Task: estimate the r2SCAN+rVV10 result for the etch step *NbF3 + *F → NbF4(g) (the Nb is an adatom, and takes F from the terrace) on Nb(110) with 7.3 F per nm² on its terrace (1.23 nm² cell) (remark: the open-shell product is less sure).
Answer: ZPE correction to the reaction energy toward the non-interacting products -0.02 eV

Q: What does rev-vdW-DF2 give for the surface reaction CH2NH2(a) → CH2NH(a) + H(a) on the Si termination of HfSi(210) (unit cell axes b < c < a) (remark: not checked against measurements)?
A: The ΔEr (each adsorbed species calculated separately) is -0.19 eV.

Task: estimate the PBEsol + non-self-consistent spin-orbit coupling on rescaled r2SCAN geometries result for a free-standing wire, 0.48 nm across and running along [110], of Au (Fm-3m, No. 225) (3 atoms per unit cell, T = 300 K, transport along the wire axis) (remark: not checked against measurements).
Answer: ballistic conductance at E − EF = -0.2 eV 2.93 G₀, ballistic conductance at E − EF = -0.1 eV 3.00 G₀, ballistic conductance at E − EF = +0.1 eV 3.00 G₀ and ballistic conductance at E − EF = +0.2 eV 3.02 G₀

Q: What does rev-vdW-DF2 give for AlClI2(ads) on NiAl(110) with Al/Ni termination (remark: this method missed its lab check; a pose with a barely broken bond is lower; some starts fell apart, so it may be short-lived)?
A: The adsorption energy E_ads (negative = bound) is -1.94 eV and the formation energy relative to Al(s), HCl(g), HI(g) and H2(g) is -4.74 eV.

Q: What does ωB97M-V/SMD//B3LYP-D4 give for the first transition state in the aqueous cleavage of the Si-Ge bond of Si(OSiH3)2(GeH3)-GeH3 (a cluster model of SiGe under its native oxide) by HF (3 further explicit waters, etchant at 1 mol/L, associative path; at this point: Si-F forms and 2 H transfers)?
A: The WBI of the Si–Ge bond to the leaving group is 0.91, the IAO partial charge of the central Si is 1.15 e, the IAO charge on the leaving Ge is 0.17 e and the forming-bond Si–F Wiberg index is 0.32.

Task: estimate the r2SCAN+rVV10 result for a free-standing (-111) film of 6 cation layers cut from monoclinic (P21/c) HfO2 (2×1 cell, bare, doped with 2 Al for Hf and 1 O vacancy per 87 Å² cell, dopants in the middle layers) (remark: not checked against measurements).
Answer: average ECN of Al 4.85, mean distance from Al to its bonded neighbours 1.897 Å, mean net atomic charge of Al from Bader analysis 2.51 e, d_min(Al–Al) 2.89 Å, shortest Al–V_O distance 2.25 Å and change in bond vectors far from the dopant atoms (mean) 0.02 Å

Q: What does r2SCAN+rVV10 give for the reaction O-H* + Ru(dmbd)(CO)3 → O-Ru(CO)3(dmbd·H)* (Ru(dmbd)(CO)3 = tricarbonyl(2,3-dimethylbutadiene)ruthenium) on amorphous MoO3 with 4.1 OH per nm² (a model of molybdenum's native oxide) (1.46 nm² cell) (remark: this method missed its lab check on barriers; a lower path may exist; a structure isn't fully relaxed; one patch of a glass that a learned potential made; the path was followed in a higher electronic state)?
A: The TS energy relative to separated reactants is -0.20 eV.

Task: estimate the DFT (PBEsol) result for Ca7N2Tl3 (Cmmm, No. 65) (r2SCAN-relaxed structure, c < a < b).
Answer: ρ₀λ product along a (constant mean free path approximation) 25.9 ×10⁻¹⁶ Ω m², resistivity–mean free path product for transport along b, constant-λ approximation 54.9 ×10⁻¹⁶ Ω m², resistivity–mean free path product for transport along c, constant-λ approximation 13.8 ×10⁻¹⁶ Ω m² and product of bulk resistivity and electron mean free path ρ0λ (constant λ, conductivity averaged over directions) 23.2 ×10⁻¹⁶ Ω m²

Q: What does r2SCAN+rVV10 give for the reaction Al-N + HF → Al-F + H-N of one molecule with one Al-N bond in AlN (amorphous) (at one 1.9 Å bond picked as typical, with the attacked Al bonded to 4 N, and the leaving N to 4 Al at angles of 112°, 116° and 121° to the bond, in the product) (remark: a learned potential made the glass; other bonds change too; the molecule falls apart with no barrier; the attacked bond doesn't fully break)?
A: The Bader charge on Al at the site of attack is 2.42 e, the net Bader charge on the departing N is -2.09 e, the atoms-in-molecules (AIM) net charge of the molecule's fluorine is -0.94 e and the Bader charge on the transferred H atom is 0.40 e.

Task: estimate the r2SCAN meta-GGA result for a Ga atom (bonded to 4 O; 3.80 Å from the defect) at interstitial H (charge +1; as a hydroxyl; nearest metals Ga at 2.4 Å, In at 2.7 Å, Ga at 2.8 Å, Ga at 3.0 Å and In at 3.2 Å) in amorphous In-Ga oxide (In:Ga = 2:1) (remark: not checked against measurements; a learned potential made the glass; without the cell's charged background, about 0.2 eV higher per unit of positive charge; with the core hole its sign may differ).
Answer: Ga 1s XPS binding energy shift (initial-state approximation) referenced to the mean of all Ga sites in the defect-free film 0.07 eV and initial-state Ga 1s core-level shift (CLS) from the same atom's binding energy in the pristine structure -0.02 eV

Q: What does rev-vdW-DF2 give for Si2Cl6 adsorbed on Si-terminated CoSi2(111) precovered with 2.0 Co(Cp) per nm² (slab area 1.49 × 10⁻¹⁴ cm² per cell)?
A: The Bader charge on the adsorbate (net) is -0.09 e, the adsorbate-induced work function change is 0.23 eV and the top harmonic vibrational frequency of the adsorbed species is 591 1/cm.

Task: estimate the r2SCAN with a full core hole result for an O atom (of a hydroxyl; neighbours Ga at 1.90 Å (which has 4 O), In at 2.28 Å (6 O), In at 2.56 Å (7 O); H at 0.979 Å; 0.98 Å from the defect) at interstitial H (charge +1; as a hydroxyl; nearest metals Ga at 2.4 Å, In at 2.7 Å, Ga at 3.0 Å, Ga at 3.0 Å and In at 3.1 Å) in amorphous In-Ga mixed oxide with a molar In-to-Ga ratio of 1:1 (1 eV smearing, energy calibration from the experimental ZnO peak position) (remark: such values missed their lab check; a learned potential made the glass).
Answer: oxygen K-edge XAS onset (0.25 Mb cross-section threshold) 533.62 eV, spectral centroid Ec of the oxygen K-edge absorption in the range 528 to 548 eV 539.39 eV, energy position of peak 1 of 3 in the O K-edge X-ray absorption near-edge structure 536.6 eV, hν at the 2nd of 3 O K-edge absorption maxima 538.4 eV and photon energy at the 3rd of 3 O K-edge absorption maxima 542.0 eV